HSE06 + SOC run on BeP₂ in C2/c, CB electrons finished: Seebeck coefficient at 300 K (doping 1e+18 per cm³) = -527 μV/K, Seebeck coefficient at 300 K (doping 1e+19 per cm³) = -331 μV/K, Seebeck coefficient at 300 K (doping 1e+20 per cm³) = -149 μV/K, Seebeck coefficient at 300 K (doping 1e+21 per cm³) = -50 μV/K
r²SCAN + SOC run on InOBr in Pmmn, holes in the valence band finished: Seebeck coefficient at 300 K (doping 1e+18 per cm³) = 610 μV/K, Seebeck coefficient at 300 K (doping 1e+19 per cm³) = 414 μV/K, Seebeck coefficient at 300 K (doping 1e+20 per cm³) = 241 μV/K, Seebeck coefficient at 300 K (doping 1e+21 per cm³) = 123 μV/K
r²SCAN + SOC run on LaTeCl in P4/nmm, holes in the valence band (remark: The undoped crystal's own electrons and holes change the coefficient by 10 μV/K or more up to 10¹⁹ per cm³ at 900 K, and the second set's often at heavier doping and lower temperature too. Those values hang on the gap, and on giving electrons and holes the same relaxation time. r2SCAN usually makes a gap too narrow. HSE06 gives these bands a gap of 0.89 eV) finished: Seebeck coefficient at 300 K (doping 1e+18 per cm³) = 480 μV/K, Seebeck coefficient at 300 K (doping 1e+19 per cm³) = 288 μV/K, Seebeck coefficient at 300 K (doping 1e+20 per cm³) = 129 μV/K, Seebeck coefficient at 300 K (doping 1e+21 per cm³) = 31 μV/K
r²SCAN + SOC run on Sr₃GeS₄ in Pmn2₁, holes in the valence band finished: Seebeck coefficient at 300 K (doping 1e+18 per cm³) = 517 μV/K, Seebeck coefficient at 300 K (doping 1e+19 per cm³) = 321 μV/K, Seebeck coefficient at 300 K (doping 1e+20 per cm³) = 142 μV/K, Seebeck coefficient at 300 K (doping 1e+21 per cm³) = 31 μV/K
r²SCAN + SOC run on Bi₂OS₂ in Cmc2₁, CB electrons (remark: The undoped crystal's own electrons and holes change the coefficient by 10 μV/K or more up to 10¹⁸ per cm³ at 900 K, and the second set's often at heavier doping and lower temperature too. Those values hang on the gap, and on giving electrons and holes the same relaxation time. r2SCAN usually makes a gap too narrow. HSE06 gives these bands a gap of 1.29 eV) finished: Seebeck coefficient at 300 K (doping 1e+18 per cm³) = -368 μV/K, Seebeck coefficient at 300 K (doping 1e+19 per cm³) = -183 μV/K, Seebeck coefficient at 300 K (doping 1e+20 per cm³) = -56 μV/K, Seebeck coefficient at 300 K (doping 1e+21 per cm³) = -43 μV/K
r²SCAN + SOC run on CaSn2O4 in Imma, holes finished: Seebeck coefficient at 300 K (doping 1e+18 per cm³) = 545 μV/K, Seebeck coefficient at 300 K (doping 1e+19 per cm³) = 349 μV/K, Seebeck coefficient at 300 K (doping 1e+20 per cm³) = 168 μV/K, Seebeck coefficient at 300 K (doping 1e+21 per cm³) = 56 μV/K
HSE06 + SOC run on RbCd(CO3)F in P-6m2, holes (remark: The holes are so heavy that they may hop rather than move in bands, which the calculation assumes) finished: Seebeck coefficient at 300 K (doping 1e+18 per cm³) = 774 μV/K, Seebeck coefficient at 300 K (doping 1e+19 per cm³) = 576 μV/K, Seebeck coefficient at 300 K (doping 1e+20 per cm³) = 378 μV/K, Seebeck coefficient at 300 K (doping 1e+21 per cm³) = 191 μV/K
HSE06 + SOC run on TiAg₂F₆ in P4₂/mnm, CB electrons (remark: The electrons are so heavy that they may hop rather than move in bands, which the calculation assumes) finished: Seebeck coefficient at 300 K (doping 1e+18 per cm³) = -686 μV/K, Seebeck coefficient at 300 K (doping 1e+19 per cm³) = -488 μV/K, Seebeck coefficient at 300 K (doping 1e+20 per cm³) = -294 μV/K, Seebeck coefficient at 300 K (doping 1e+21 per cm³) = -122 μV/K